Crystal & Space group & Method & Atomic volume [Å³/atom] \\
\hline
Co22B6Sb & Fm-3m & DFT (PBE) & 10.0 \\